Relaxed structures from a DFT study of the reaction I* + H* → HI(g) (recombinative desorption) at neighbouring atoms of two dimers in one row (Ge-I and Ge-H) on otherwise clean Ge(001)-2×1

They can include metastable forms and reference structures, such as a clean host or a free molecule. Learned potentials proposed many of the starting structures, and made any amorphous part.

A slab (Ge112H33I), relaxed in r2SCAN+rVV10 with the first 64 atoms held:
146
Lattice="16.001 0 0 0 16.001 0 0 0 25" pbc="T T F"
H 2 0.829 6
H 6 0.829 6
H 10.001 0.829 6
H 14.001 0.829 6
H 2 3.171 6
H 6 3.171 6
H 10.001 3.171 6
H 14.001 3.171 6
H 2 4.829 6
H 6 4.829 6
H 10.001 4.829 6
H 14.001 4.829 6
H 2 7.171 6
H 6 7.171 6
H 10.001 7.171 6
H 14.001 7.171 6
H 2 8.83 6
H 6 8.83 6
H 10.001 8.83 6
H 14.001 8.83 6
H 2 11.172 6
H 6 11.172 6
H 10.001 11.172 6
H 14.001 11.172 6
H 2 12.83 6
H 6 12.83 6
H 10.001 12.83 6
H 14.001 12.83 6
H 2 15.172 6
H 6 15.172 6
H 10.001 15.172 6
H 14.001 15.172 6
Ge 2 2 7
Ge 6 2 7
Ge 10.001 2 7
Ge 14.001 2 7
Ge 2 6 7
Ge 6 6 7
Ge 10.001 6 7
Ge 14.001 6 7
Ge 2 10.001 7
Ge 6 10.001 7
Ge 10.001 10.001 7
Ge 14.001 10.001 7
Ge 2 14.001 7
Ge 6 14.001 7
Ge 10.001 14.001 7
Ge 14.001 14.001 7
Ge 0 2 8.414
Ge 4 2 8.414
Ge 8.001 2 8.414
Ge 12.001 2 8.414
Ge 0 6 8.414
Ge 4 6 8.414
Ge 8.001 6 8.414
Ge 12.001 6 8.414
Ge 0 10.001 8.414
Ge 4 10.001 8.414
Ge 8.001 10.001 8.414
Ge 12.001 10.001 8.414
Ge 0 14.001 8.414
Ge 4 14.001 8.414
Ge 8.001 14.001 8.414
Ge 12.001 14.001 8.414
Ge 7.942 0.001 9.83
Ge 12.011 0.004 9.827
Ge 15.936 0 9.825
Ge 4.053 3.997 9.816
Ge 7.98 4.001 9.82
Ge 12.063 4 9.821
Ge 15.988 3.999 9.82
Ge 4.013 8.001 9.824
Ge 7.944 8.002 9.821
Ge 12.023 8 9.82
Ge 15.94 8.002 9.823
Ge 4.063 12.003 9.82
Ge 7.992 11.997 9.834
Ge 12.06 11.998 9.828
Ge 15.992 12.003 9.823
Ge 4.017 15.999 9.829
Ge 2.028 4 11.144
Ge 10.027 3.988 11.135
Ge 1.969 8.003 11.147
Ge 9.981 8.013 11.136
Ge 2.035 12.005 11.144
Ge 1.966 15.999 11.145
Ge 10.039 12.008 11.168
Ge 9.973 15.992 11.158
Ge 13.967 -0.002 11.33
Ge 6.017 3.982 11.314
Ge 14.033 3.991 11.322
Ge 5.976 8.011 11.323
Ge 13.974 8.007 11.331
Ge 6.023 12.017 11.326
Ge 14.034 12.015 11.321
Ge 5.975 15.987 11.338
Ge 1.996 2 12.531
Ge 10.003 2.006 12.542
Ge 1.997 6 12.533
Ge 10.001 6.004 12.499
Ge 1.999 10.004 12.533
Ge 1.997 14.002 12.541
Ge 9.978 9.98 12.552
Ge 9.97 14.008 12.554
Ge 5.951 5.989 12.75
Ge 5.989 1.994 12.79
Ge 13.996 1.998 12.793
Ge 14.017 5.992 12.771
Ge 5.977 10.014 12.779
Ge 14.009 10.02 12.782
Ge 6.025 13.998 12.819
Ge 13.978 14.005 12.796
Ge 8.05 5.965 14.044
Ge 8.071 1.824 14.134
Ge 0.083 1.868 14.127
Ge 3.903 2.124 14.128
Ge 11.911 2.123 14.139
Ge 11.921 5.845 14.083
Ge 3.9 5.867 14.136
Ge 0.087 6.127 14.127
Ge 0.087 9.879 14.124
Ge 3.905 10.138 14.134
Ge 8.067 10.099 14.089
Ge 11.928 10.232 14.121
Ge 3.919 13.866 14.13
Ge 11.89 13.866 14.137
Ge 0.073 14.132 14.126
Ge 8.123 14.053 14.146
Ge 9.015 3.914 14.946
Ge 0.983 3.996 14.915
Ge 3.012 8.005 14.914
Ge 11.233 8.039 14.866
Ge 0.982 12.009 14.918
Ge 3.01 15.991 14.914
Ge 10.987 15.993 14.907
Ge 8.754 8.016 15.191
Ge 8.807 12.04 15.388
Ge 3.375 3.993 15.749
Ge 0.617 8.004 15.737
Ge 0.618 15.998 15.741
Ge 8.608 15.958 15.725
Ge 11.409 4.011 15.752
Ge 3.372 12.006 15.751
Ge 11.354 12.029 15.791
H 8.084 11.993 16.749
I 8.331 7.914 17.713

A slab (Ge112H35I), relaxed in r2SCAN+rVV10 with the first 64 atoms held:
148
Lattice="16.001 0 0 0 16.001 0 0 0 25" pbc="T T F"
H 2 0.829 6
H 6 0.829 6
H 10.001 0.829 6
H 14.001 0.829 6
H 2 3.171 6
H 6 3.171 6
H 10.001 3.171 6
H 14.001 3.171 6
H 2 4.829 6
H 6 4.829 6
H 10.001 4.829 6
H 14.001 4.829 6
H 2 7.171 6
H 6 7.171 6
H 10.001 7.171 6
H 14.001 7.171 6
H 2 8.83 6
H 6 8.83 6
H 10.001 8.83 6
H 14.001 8.83 6
H 2 11.172 6
H 6 11.172 6
H 10.001 11.172 6
H 14.001 11.172 6
H 2 12.83 6
H 6 12.83 6
H 10.001 12.83 6
H 14.001 12.83 6
H 2 15.172 6
H 6 15.172 6
H 10.001 15.172 6
H 14.001 15.172 6
Ge 2 2 7
Ge 6 2 7
Ge 10.001 2 7
Ge 14.001 2 7
Ge 2 6 7
Ge 6 6 7
Ge 10.001 6 7
Ge 14.001 6 7
Ge 2 10.001 7
Ge 6 10.001 7
Ge 10.001 10.001 7
Ge 14.001 10.001 7
Ge 2 14.001 7
Ge 6 14.001 7
Ge 10.001 14.001 7
Ge 14.001 14.001 7
Ge 0 2 8.414
Ge 4 2 8.414
Ge 8.001 2 8.414
Ge 12.001 2 8.414
Ge 0 6 8.414
Ge 4 6 8.414
Ge 8.001 6 8.414
Ge 12.001 6 8.414
Ge 0 10.001 8.414
Ge 4 10.001 8.414
Ge 8.001 10.001 8.414
Ge 12.001 10.001 8.414
Ge 0 14.001 8.414
Ge 4 14.001 8.414
Ge 8.001 14.001 8.414
Ge 12.001 14.001 8.414
Ge 4.059 0.001 9.822
Ge 7.986 0.004 9.823
Ge 12.058 0.001 9.826
Ge 15.981 0 9.828
Ge 4.016 4 9.826
Ge 7.942 4 9.826
Ge 12.015 3.996 9.821
Ge 15.943 3.999 9.821
Ge 4.059 7.999 9.824
Ge 7.98 7.999 9.82
Ge 12.049 8 9.823
Ge 15.985 8.001 9.828
Ge 4.013 12.001 9.825
Ge 7.952 12 9.822
Ge 12.022 12.003 9.818
Ge 15.941 12.002 9.823
Ge 2.029 0.001 11.144
Ge 10.025 -0.001 11.148
Ge 1.97 4.001 11.146
Ge 9.976 3.999 11.146
Ge 2.031 8.001 11.149
Ge 10.016 8.002 11.142
Ge 1.969 12 11.149
Ge 9.987 11.999 11.14
Ge 6.027 0.007 11.322
Ge 5.974 4.004 11.333
Ge 13.974 3.993 11.321
Ge 6.026 7.993 11.328
Ge 14.018 8.006 11.325
Ge 5.98 11.999 11.319
Ge 13.976 12.008 11.328
Ge 14.022 15.994 11.338
Ge 2 2.001 12.534
Ge 10.001 2.001 12.547
Ge 2.002 6 12.539
Ge 9.971 5.996 12.514
Ge 2.002 10 12.543
Ge 10.007 10.001 12.504
Ge 1.999 14.003 12.535
Ge 10.036 14.003 12.513
Ge 5.997 2.001 12.793
Ge 14.005 2 12.792
Ge 6.007 5.997 12.802
Ge 14.017 5.996 12.772
Ge 5.988 10.003 12.778
Ge 14.005 10.004 12.785
Ge 5.985 14.003 12.772
Ge 13.983 14 12.809
Ge 8.109 10.026 14.046
Ge 3.91 1.874 14.131
Ge 11.923 1.857 14.146
Ge 0.089 2.127 14.131
Ge 8.078 2.152 14.145
Ge 0.088 5.869 14.133
Ge 8.113 5.876 14.108
Ge 11.91 6.018 14.071
Ge 3.917 6.133 14.135
Ge 3.917 9.868 14.141
Ge 11.887 10.008 14.068
Ge 0.084 10.129 14.133
Ge 0.082 13.867 14.128
Ge 8.097 13.978 14.063
Ge 3.911 14.132 14.132
Ge 11.875 14.091 14.123
Ge 9.04 0.054 14.934
Ge 10.956 3.949 14.945
Ge 3.013 4.005 14.919
Ge 0.985 8 14.92
Ge 3.016 12 14.917
Ge 0.986 15.995 14.915
Ge 8.72 7.973 15.245
Ge 11.224 8.01 15.33
Ge 8.788 11.997 15.337
Ge 11.282 12.028 15.316
Ge 3.377 0.003 15.746
Ge 0.621 3.996 15.747
Ge 0.625 12.001 15.745
Ge 11.421 15.974 15.739
Ge 8.571 4.027 15.76
Ge 3.379 7.998 15.758
H 11.736 7.986 16.778
H 8.214 12.009 16.761
H 11.783 11.989 16.77
I 7.798 8.042 17.632

A slab (Ge112H33I), relaxed in r2SCAN+rVV10 with the first 64 atoms held:
146
Lattice="16.001 0 0 0 16.001 0 0 0 25" pbc="T T F"
H 2 0.829 6
H 6 0.829 6
H 10.001 0.829 6
H 14.001 0.829 6
H 2 3.171 6
H 6 3.171 6
H 10.001 3.171 6
H 14.001 3.171 6
H 2 4.829 6
H 6 4.829 6
H 10.001 4.829 6
H 14.001 4.829 6
H 2 7.171 6
H 6 7.171 6
H 10.001 7.171 6
H 14.001 7.171 6
H 2 8.83 6
H 6 8.83 6
H 10.001 8.83 6
H 14.001 8.83 6
H 2 11.172 6
H 6 11.172 6
H 10.001 11.172 6
H 14.001 11.172 6
H 2 12.83 6
H 6 12.83 6
H 10.001 12.83 6
H 14.001 12.83 6
H 2 15.172 6
H 6 15.172 6
H 10.001 15.172 6
H 14.001 15.172 6
Ge 2 2 7
Ge 6 2 7
Ge 10.001 2 7
Ge 14.001 2 7
Ge 2 6 7
Ge 6 6 7
Ge 10.001 6 7
Ge 14.001 6 7
Ge 2 10.001 7
Ge 6 10.001 7
Ge 10.001 10.001 7
Ge 14.001 10.001 7
Ge 2 14.001 7
Ge 6 14.001 7
Ge 10.001 14.001 7
Ge 14.001 14.001 7
Ge 0 2 8.414
Ge 4 2 8.414
Ge 8.001 2 8.414
Ge 12.001 2 8.414
Ge 0 6 8.414
Ge 4 6 8.414
Ge 8.001 6 8.414
Ge 12.001 6 8.414
Ge 0 10.001 8.414
Ge 4 10.001 8.414
Ge 8.001 10.001 8.414
Ge 12.001 10.001 8.414
Ge 0 14.001 8.414
Ge 4 14.001 8.414
Ge 8.001 14.001 8.414
Ge 12.001 14.001 8.414
Ge 4.055 0.002 9.818
Ge 7.982 -0.001 9.822
Ge 12.062 -0.001 9.822
Ge 15.987 0.002 9.821
Ge 4.014 4.001 9.828
Ge 7.942 4.001 9.83
Ge 12.012 3.995 9.825
Ge 15.936 4.002 9.826
Ge 4.062 7.998 9.821
Ge 7.991 8.003 9.831
Ge 12.062 8.001 9.825
Ge 15.991 7.999 9.825
Ge 4.012 12 9.824
Ge 7.943 12 9.822
Ge 12.026 12.002 9.817
Ge 15.941 12 9.823
Ge 2.028 0.003 11.143
Ge 10.028 0.004 11.141
Ge 1.966 4.005 11.147
Ge 2.035 7.999 11.146
Ge 1.969 11.997 11.148
Ge 9.985 11.987 11.131
Ge 9.975 4 11.154
Ge 10.039 7.988 11.16
Ge 6.018 0.014 11.318
Ge 14.031 0.01 11.324
Ge 5.971 4.012 11.335
Ge 13.966 4.005 11.33
Ge 6.024 7.989 11.326
Ge 14.033 7.991 11.323
Ge 5.974 11.995 11.323
Ge 13.974 11.997 11.329
Ge 1.995 2.001 12.534
Ge 10 1.989 12.544
Ge 1.999 6.003 12.543
Ge 9.974 5.987 12.547
Ge 1.999 9.998 12.541
Ge 9.98 10.012 12.531
Ge 1.995 14.003 12.529
Ge 9.998 13.988 12.505
Ge 5.989 2.007 12.789
Ge 13.995 2.005 12.792
Ge 6.011 6.004 12.812
Ge 13.978 6 12.799
Ge 5.973 9.992 12.778
Ge 14 9.989 12.781
Ge 5.959 14.01 12.761
Ge 14.013 14.008 12.775
Ge 3.904 1.879 14.129
Ge 11.909 1.895 14.137
Ge 0.08 2.134 14.129
Ge 8.069 2.176 14.135
Ge 0.073 5.872 14.126
Ge 8.111 5.915 14.124
Ge 3.917 6.139 14.139
Ge 11.89 6.152 14.141
Ge 11.914 9.802 14.116
Ge 3.908 9.863 14.143
Ge 8.076 9.959 14.067
Ge 0.08 10.12 14.126
Ge 0.087 13.874 14.125
Ge 8.058 14.006 14.06
Ge 3.897 14.134 14.133
Ge 11.918 14.162 14.094
Ge 0.981 0.006 14.915
Ge 9.006 0.078 14.937
Ge 3.01 4.011 14.917
Ge 10.982 4.026 14.909
Ge 0.984 7.994 14.918
Ge 3.008 11.996 14.914
Ge 11.202 11.983 14.892
Ge 8.824 7.966 15.298
Ge 8.73 11.987 15.273
Ge 3.372 0.008 15.746
Ge 11.4 0.008 15.745
Ge 0.617 4.004 15.741
Ge 8.601 4.043 15.74
Ge 0.614 11.997 15.736
Ge 3.378 7.998 15.767
Ge 11.362 7.993 15.802
H 8.394 12.025 16.77
I 7.551 8.035 17.544
